## MgO in Fm-3m, Hg on Mg's site, charge +2, spin 1, about Oh symmetry, nucleus: Mg with 6 O at 2.05 to 2.16 Å, 3.05 Å from the atom with the most spin, mean of 12 alike
HSE results
remark: the isotropic part lacks core polarization
²⁵Mg isotropic hyperfine coupling constant: 0.55 MHz
b(²⁵Mg) = (A∥ − a)/2: -0.06 MHz